First-principles data

| Crystal | Symmetry | Method | E_form [eV atom⁻¹] |
|---|---|---|---|
| Sc7InN8 | Cmmm | r2SCAN+rVV10 | -1.98 |